{"compound": "clean Mo(110)", "system": "reaction [C4H9S]* + MoCl5 → Cl* + [C4H9S]MoCl4* at a full inhibitor layer of butanethiol (bound by BuSH → C4H9S* + ½ H2; 5.9 per nm²), less one molecule per cell,, slab cell with a surface area of 1.54 nm²", "method": "optB88-vdW//r2SCAN+rVV10", "remark": "not checked against measurements; other bonds change too; the separated products may be too high", "net reaction energy with reactants and products at infinite separation [eV]": 0.87}
{"compound": "H-covered Si(001)-2×1, strained by −3.0% in its plane", "system": "reaction H* + H* → H2(g) (recombinative desorption) at the two atoms of one dimer (Si-H and Si-H), lateral cell area of 2.22 nm²", "method": "r2SCAN+rVV10", "remark": "not checked against measurements", "reaction energy to the separated products [eV]": 2.20, "E_rxn, adsorbed final state, no desorption [eV]": 2.15, "desorption energy of the gas-phase product [eV]": 0.06}